Crystal  System  Functional  Remark  Result
gaseous IrO⁺  quintet, cation of: iridium monoxide  B2GP-PLYP-D3(BJ)//ωB97X-D3(BJ)  the singlet is spin-contaminated, so the true gap may differ much  E(singlet) − E(quintet) 0.45 eV
gaseous RuHCl  name: chlorohydridoruthenium  r²SCAN-D4//ωB97X-D3(BJ)  the singlet is spin-contaminated, so the true gap may differ much; a ground state's spin is unsure  E(singlet) − E(quintet) 0.37 eV
gaseous IrS⁺  quintet, cation of: iridium monosulfide  r²SCAN-D4//ωB97X-D3(BJ)  the singlet is spin-contaminated, so the true gap may differ much  E(singlet) − E(quintet) 0.45 eV
gaseous RuF5⁻  quintet, anion of: ruthenium pentafluoride  B2GP-PLYP-D3(BJ)//ωB97X-D3(BJ)  the singlet is spin-contaminated, so the true gap may differ much; a ground state's spin is unsure  E(singlet) − E(quintet) 0.58 eV
gaseous W(CO)(N2)  name: carbonyl(dinitrogen)tungsten  r²SCAN-D4//ωB97X-D3(BJ)  the singlet is spin-contaminated, so the true gap may differ much; a ground state's spin is unsure  E(singlet) − E(quintet) 0.40 eV
gaseous Ru(NH3)  name: ammineruthenium  r²SCAN-D4//ωB97X-D3(BJ)  the singlet is spin-contaminated, so the true gap may differ much; a ground state's spin is unsure  E(singlet) − E(quintet) 0.54 eV
gaseous RuF2(OH)⁻  quintet, anion of: difluoro(hydroxo)ruthenium  ωB97M-V//ωB97X-D3(BJ)  the singlet is spin-contaminated, so the true gap may differ much; a ground state's spin is unsure  E(singlet) − E(quintet) 0.44 eV
gaseous Mo(C2H4)(CO)  name: carbonyl(ethylene)molybdenum  B2GP-PLYP-D3(BJ)//ωB97X-D3(BJ)  a ground state's spin is unsure  E(singlet) − E(quintet) -0.19 eV; ΔE_elec(triplet − quintet) 0.13 eV
gaseous RuH2Cl⁺  quintet, rearranged, cation of: chlorodihydridoruthenium  B2GP-PLYP-D3(BJ)//ωB97X-D3(BJ)  the singlet is spin-contaminated, so the true gap may differ much; a ground state's spin is unsure  E(singlet) − E(quintet) 0.63 eV
gaseous MoCl2(CO)  name: carbonyldichloromolybdenum  r²SCAN-D4//ωB97X-D3(BJ)  the singlet is spin-contaminated, so the true gap may differ much; a ground state's spin is unsure  E(singlet) − E(quintet) 0.22 eV
gaseous MoF3⁻  quintet, anion of: molybdenum trifluoride  r²SCAN-D4//ωB97X-D3(BJ)  the singlet is spin-contaminated, so the true gap may differ much; a ground state's spin is unsure  E(singlet) − E(quintet) 0.52 eV
gaseous RuOI⁻  quintet, anion of: iodooxoruthenium  B2GP-PLYP-D3(BJ)//ωB97X-D3(BJ)  the singlet is spin-contaminated, so the true gap may differ much  E(singlet) − E(quintet) 0.51 eV
gaseous MoEt⁻  quintet, anion of: ethylmolybdenum  B2GP-PLYP-D3(BJ)//ωB97X-D3(BJ)  the singlet is spin-contaminated, so the true gap may differ much; spin-contaminated  E(singlet) − E(quintet) 0.46 eV
gaseous Ru(OMe)⁺  quintet, cation of: methoxoruthenium  PBE0-D3(BJ)//ωB97X-D3(BJ)  the singlet is spin-contaminated, so the true gap may differ much  E(singlet) − E(quintet) 0.68 eV
gaseous Ru(dmae)⁻  quintet, anion of: (2-dimethylaminoethoxo)ruthenium  ωB97M-V//ωB97X-D3(BJ)  the singlet is spin-contaminated, so the true gap may differ much  E(singlet) − E(quintet) 0.33 eV
gaseous IrCl2⁺  quintet, cation of: iridium dichloride  ωB97M-V//ωB97X-D3(BJ)  the singlet is spin-contaminated, so the true gap may differ much  E(singlet) − E(quintet) 0.41 eV